Calculated properties

tetragonal Fe$_{3}$Pt$_{2}$Ni$_{5}$ (#123) was studied in LDA, where its density of states within about 0.2 eV of the Fermi level equals 1.120 states/eV per atom, its spin polarisation near the Fermi level equals -42.00 % and its largest spin moment on one atom equals 2.590 μB.